HSE06 run on HfV2WO10 in P4 finished: onset energy of strong light absorption (abs. coeff. 10/μm) = 4.497 eV, reflectance at 589 nm = 14.02 %, refractive index at a wavelength of 589 nm = 2.197, optical extinction coefficient at a wavelength of 589 nm = 0.000, refractive index at a wavelength of 193 nm = 1.875, optical extinction coefficient at a wavelength of 193 nm = 1.353
SCAN run on Hf2ZrTiN4 in C2/m, +3% biaxial strain in the (100) plane finished: density of states within about 0.2 eV of the Fermi energy = 0.370 states/eV per atom
r2SCAN run on TiSSe in I212121, -1% uniaxial strain along [010] finished: electron effective mass = 1.20 m_0
vdW-DF3-opt2 run on HfTaZr in P3m1 finished: density of states within about 0.2 eV of the Fermi energy = 1.325 states/eV per atom, Fermi velocity averaged over the Fermi surface = 2.789 10⁵ m/s
r2SCAN run on Ca2Ir4ZnSi3 in P-4m2, on the lattice of Ca2Ir4ZnGe3 finished: mean nearest-neighbour distance = 2.602 Å, average distance from the Si site to its first coordination shell = 2.462 Å
r2SCAN run on Ba3Pb2Nb4O15 in P3m1 finished: electron effective mass = 0.92 m_0
Stillinger-Weber (force field) run on CdHgZn3Se5 in R3m finished: mean atomic volume = 24.7 A^3/atom
LDA run on C2H8N2 in P21/c (remark: doubtful) finished: orientationally averaged effective hole mass (harmonic average) = 1.520 m_0